First-principles data

## In-Ga-Zn oxide (amorphous, 1:3:2 metal atomic ratio), O atom (bonded to 1 In, 1 Ga and 1 Zn; 2.92 Å from the defect) at an O vacancy (charge +2; the missing O was bonded to 2 In, 1 Ga and 1 Zn; nearest metals In at 2.1 Å, Ga at 2.2 Å, Zn at 2.5 Å, Zn at 3.6 Å and In at 3.6 Å)
HSE06 on r²SCAN geometries results
remark: such values missed their lab check; a learned potential made the glass
electric quadrupole coupling constant C_Q of the O-17 nucleus: 3.91 MHz

## the gas-phase reaction AlMeCl2 + H2O → AlMeCl(OH) + HCl
transition-state theory on ωB97M-V results
remark: not checked against measurements; the saddle lies below the separated products; the reactants first form a complex; the barrier from the reactants' complex may be much higher
log10 of the rate per molecule in s⁻¹ at a co-reactant partial pressure of 100 Pa and 200 °C: 3.3
log10 of the rate per molecule in s⁻¹ at a co-reactant partial pressure of 100 Pa and 300 °C: 3.2
log10 of the rate per molecule in s⁻¹ at a co-reactant partial pressure of 100 Pa and 400 °C: 3.1

## clean NiAl(110), C atom (bonded to 3 H and N; C-N 1.45 Å; one of 2 alike) of intact adsorbed Ti(NMe2)4, coverage 1.08 × 10¹⁴ cm⁻²
r²SCAN on r²SCAN+rVV10 geometries results
remark: the hole is probably overscreened in this small cell; a charge-transfer final state, so the main line may lie higher
final-state partial charge on C from Bader analysis, including the charge of the core hole: -0.77 e
gain in QTAIM electron population of the adsorbate due to the core hole (exaggerates the charge transfer): 0.77

## oxygen vacancy in amorphous InGaZnO4 (cooling rate 270 K/ps), mean over samples
HSE06 (relaxed in HSE06) + transition-state theory with r²SCAN prefactors results
remark: a learned potential made the glass; not checked against measurements
log10 of the defect diffusion coefficient in cm²/s for charge state +2 at 100 °C: -20.6
log10 of the defect diffusion coefficient in cm²/s for charge state +2 at 200 °C: -16.4
log10 of the defect diffusion coefficient in cm²/s for charge state +2 at 300 °C: -13.8
log10 of the defect diffusion coefficient in cm²/s for charge state +2 at 400 °C: -11.9

## clean w-ZnO(10-10), ligand transfer O* + CCl4 → O-CCl3* + Cl*, which hands Cl to a top Zn atom (originally bonded to 3 O), A = 1.34 nm² per surface cell
r²SCAN+rVV10 results
ZPE(TS) − ZPE(adsorbed state): -0.02 eV
zero-point contribution to the energy of the transition state above the separated reactants: 0.00 eV
ΔZPE of adsorption before reaction: 0.02 eV

## WSi2 (space group I4/mmm), Na migration by the vacancy mechanism, on Si's site, paired with a vacancy of Si
r2SCAN results
remark: not checked against measurements; activation energies built on it missed their lab check
E_m in the (001) plane: 1.05 eV
E_m (3D), upper bound: 1.89 eV
peak energy of the highest impurity–vacancy exchange step, measured from the most strongly bound impurity–vacancy pair: 0.24 eV

## vacancy-compensated Gd-doped Pca2₁ HfO2, Gd on 12.5% of cation sites and vacancies on 3.12% of O sites, (001) film, -2% biaxial strain, Hf28Gd4O62 SQS cell, single domain, axis 1 = long axis, axis 3 ∥ P (fluorite reference)
LDA results
remark: not checked against measurements
C44: 77 GPa
C55: 79 GPa
C66: 112 GPa

## vacancy-compensated Y-doped Pca2₁ HfO2, Y on 6.25% of cation sites and vacancies on 1.56% of O sites, (001) film, +3% biaxial strain, Hf30Y2O63 SQS cell, single domain, axis 1 = long axis, axis 3 ∥ P (fluorite reference)
LDA results
remark: not checked against measurements
C11: 233 GPa
C22: 353 GPa
C33: 334 GPa
C23: 105 GPa
C13: 73 GPa
C12: 63 GPa